Computed values

Calculations on a rutile (001) TiO2/HfO2 SL (alternating 3 and 3 cation layers, stress-free, space group Pm, axes of the ideal rutile cell with a ≤ b) with r²SCAN+rVV10 (remark: not checked against measurements; functionals give different space groups) yield a cell parameter a of 4.711 Å, a b-axis lattice constant of 4.715 Å, a c-axis lattice constant of 3.089 Å, a formula-unit volume of 34.30 Å3 and a max(abs(α − 90°), abs(β − 90°), abs(γ − 90°)) of 0.3 deg.
With transition-state theory with Eckart tunneling on PBE0-D3(BJ)//ωB97X-D3(BJ) (ωB97X-V for some structures), we obtain for the gas-phase reaction MoCl5 + SiH3NHSiH3 → Mo(N(SiH3)2)Cl4 + HCl (second reactant: a molecular model of an imide bridge; surface modeled: silicon nitride) (remark: not checked against measurements) a decadic logarithm of the reaction rate constant in cm³ per molecule per second at 100 °C in the high-pressure limit of -19.6, a decadic logarithm of the reaction rate constant in cm³ per molecule per second at 200 °C in the high-pressure limit of -18.8, a decadic logarithm of the reaction rate constant in cm³ per molecule per second at 300 °C in the high-pressure limit of -18.3 and a decadic logarithm of the reaction rate constant in cm³ per molecule per second at 400 °C in the high-pressure limit of -17.8.
Calculations on gaseous TiF2(NH2)⁺ (singlet, cation of: amidodifluorotitanium) with ωB97X-D3(BJ) yield a Hirshfeld charge of the titanium atom of 1.14 e, a q_Hirshfeld per F atom of -0.15 e and a Hirshfeld group charge q(NH2) of the amido ligand of 0.16 e.
Calculations on a parallel heterobilayer of PtS2 on GaS with AbbA CaB stacking (registry given bottom first, anions in caps, strained to a shared lattice constant a) with HSE06-D3(BJ) on r²SCAN+rVV10 geometries (remark: not checked against measurements) yield a dipole potential step (upper vacuum relative to lower vacuum) of -55.4 mV.